r2SCAN gives interstitial H next to interstitial O in hexagonal La2O3 (P-3m1) (charge +1, at a 6-fold site of O, C1 symmetry, atom: the defect's H, with 1 O and 3 La as neighbours) a H...O separation to the closest acceptor toward which the O-H bond is directed of 2.05 Å, a D···A distance (O–H···O, nearest acceptor faced by the bond) of 3.02 Å and a ∠O–H···O (nearest acceptor faced by O–H) of 175 °.
RPBE at r2SCAN's lattice gives N on O's site next to interstitial H in α-quartz GeO2 (P3121) (charge 0, C1 symmetry) a H···A distance (A = nearest acceptor faced by the defect H, here O) of 2.219 Å and a nitrogen–hydrogen bond distance in the defect center of 1.028 Å.
r2SCAN predicts that the Hᵢ–Mg_{Al} complex in rhombohedral LAO (No. 167) (charge 0, C1 symmetry, atom: the defect's H, with 1 O, 1 Mg and 2 La as neighbours) (remark: may depend on the cell's size and k-points) has a H...O separation to the closest acceptor toward which the O-H bond is directed of 1.7 Å, a D···A distance (O–H···O, nearest acceptor faced by the bond) of 2.63 Å and a ∠O–H···O (nearest acceptor faced by O–H) of 156 °.
r2SCAN gives the Hᵢ–Ti_{Hf} complex in hafnon (hafnium orthosilicate) (charge 0, C1 symmetry, atom: the defect's H, with 1 O as neighbours) a H...O separation to the closest acceptor toward which the O-H bond is directed of 2.05 Å, a D···A distance (O–H···O, nearest acceptor faced by the bond) of 2.99 Å and a ∠O–H···O (nearest acceptor faced by O–H) of 158 °.